DFT results

DFT (r2SCAN) predicts that Pt4Rh3Ni (I4/mmm, No. 139) has a magnetisation of 0.46 T and a spin polarisation at Fermi level of -10 %.
r²SCAN+rVV10 shifted to the HSE06 gap predicts that Cu(O2)F3 (P2/m) has a refractive index at 589 nm (nearly perpendicular to the ab plane) of 0.00, a refractive index at 589 nm (along b) of 1.14 and a refractive index at 589 nm (at 9° from a) of 2.83.
DFT (r2SCAN) gives CuY4LiO8 (Cmmm, No. 65) a nearest neighbours (Cu–O) of 1.84 Å, a nearest neighbours (Li–O) of 1.99 Å and a nearest neighbours (Y–O) of 2.24 Å.
DFT (r2SCAN) gives V4YLa3O16 (C222, No. 21) a mean electron effective mass of 1.30 m_e.
DFT (r2SCAN) predicts that Ca3Pd7In2 (R-3m) has a mean Bader basin volume (Ca) of 14.4 Å³, a mean Bader basin volume (Pd) of 22.1 Å³ and a mean Bader basin volume (In) of 18.7 Å³.
r²SCAN+rVV10 shifted to the HSE06 gap predicts that RaKCl3 (R-3, No. 148) has a refractive index at 589 nm (across c) of 1.61 and a refractive index at 589 nm (along c) of 1.59.
DFT (r2SCAN) gives Au3CuF9 (C222_1, No. 20) an other spins edge below the valence band top of 0.12 eV and an other spins edge above the conduction band bottom of 0.26 eV.
r²SCAN+rVV10 predicts that neptunium tribromide (P6_3/m, No. 176) has a distance to the next valence band of its spin of 0.00 eV.